- Ta4GeSi [P4/mcc], (101) surface, 3.9 Å film: BEEF-vdW (remark: doubtful: it includes the strain energy of another functional's geometry) surface energy γ 2.31 J/m^2
- La5In3 [I4/mcm], (101) surface, 13.8 Å film: SOGGA (remark: doubtful: it includes the strain energy of another functional's geometry) surface energy γ 0.91 J/m^2
- Ca2SnTe3 [P-3m1], (11-20) surface, 13.4 Å film: PBEsol surface energy γ 0.54 J/m^2
- MgAuAg3 [Cmcm], (010) surface, 10.4 Å film: r2SCAN surface energy γ 1.05 J/m^2
- Mg2ZnN2 (100) surface [No. 12], 18.5 Å thick: BEEF-vdW (remark: doubtful: it includes the strain energy of another functional's geometry) surface energy γ 1.07 J/m^2
- PtGeTe (001) surface [No. 198], 15.6 Å thick: r2SCAN+SOC (remark: doubtful: it includes the strain energy of another functional's geometry) surface energy γ 0.86 J/m^2
- CmCl3 (10-10) surface [No. 176], 12.7 Å thick: BEEF-vdW (remark: doubtful: it includes the strain energy of another functional's geometry) surface energy γ 0.14 J/m^2
- NaLi4NBr2 [R-3m], (11-20) surface, 7.6 Å film: PBEsol surface energy γ 0.32 J/m^2
- Ti2Mo3 (11-20) surface [No. 166], 8.8 Å thick: EAM (force field) surface energy γ 1.81 J/m^2
- YRh2B2C (100) surface [No. 139], 9.4 Å thick: HISS+SOC (remark: doubtful: it includes the strain energy of another functional's geometry) surface energy γ 2.02 J/m^2
- YAl (001) surface [No. 63], 4.4 Å thick: rev-vdW-DF2 (remark: doubtful: it includes the strain energy of another functional's geometry) surface energy γ 1.32 J/m^2
- Sc5Co4Cu [P4/mmm], (101) surface, 12.0 Å film: HSE12s (remark: doubtful: it includes the strain energy of another functional's geometry) surface energy γ 2.14 J/m^2
- Ca5Ag4Zn [P4/mmm], (101) surface, 10.7 Å film: HSE06 (remark: doubtful: it includes the strain energy of another functional's geometry) surface energy γ 0.76 J/m^2
- RbSnCl2I (110) surface [No. 2], 18.4 Å thick: PBEsol surface energy γ 0.09 J/m^2
- TiNi4Cu3 (100) surface [No. 139], 7.3 Å thick: r2SCAN surface energy γ 2.18 J/m^2
- HfTa2Al2 (100) surface [No. 127], 10.7 Å thick: HISS (remark: doubtful: it includes the strain energy of another functional's geometry) surface energy γ 2.88 J/m^2
- YCo2Ga2 (100) surface [No. 139], 6.0 Å thick: MACE-MPA-0 (machine-learned potential) surface energy γ 1.60 J/m^2
- Ca2Pd2Cu (100) surface [No. 71], 6.4 Å thick: PET-OMAD-S (machine-learned potential) surface energy γ 1.06 J/m^2
- Hf2NbWC4 (010) surface [No. 12], 6.3 Å thick: r2SCAN surface energy γ 3.26 J/m^2
- BaPtAuBi2 (010) surface [No. 11], 9.8 Å thick: LDA (remark: doubtful: it includes the strain energy of another functional's geometry) surface energy γ 0.85 J/m^2
- PdNi2 (10-10) surface [No. 164], 4.5 Å thick: EAM (force field) surface energy γ 1.76 J/m^2
- CoNi [R-3m], (0001) surface, 8.0 Å film: vdW-DF-C09 (remark: doubtful: it includes the strain energy of another functional's geometry) surface energy γ 2.71 J/m^2
- Hf6GaP2 (10-10) surface [No. 189], 18.5 Å thick: HSE06 (remark: doubtful: it includes the strain energy of another functional's geometry) surface energy γ 1.92 J/m^2
- LaRuSi2 (010) surface [No. 11], 8.2 Å thick: vdW-DF2 (remark: doubtful: it includes the strain energy of another functional's geometry) surface energy γ 1.01 J/m^2